Simulation summary

Crystal; Space group; Theory; Result
C1 Cu1 Ir1 Y2; P4/mmm; r2SCAN; DOS at the Fermi level 0.29 per eV per atom
Ba1 O6 Ta1 U1; P-31c; r2SCAN+U; effective mass of conduction electrons within the a–b plane 7.6 m_e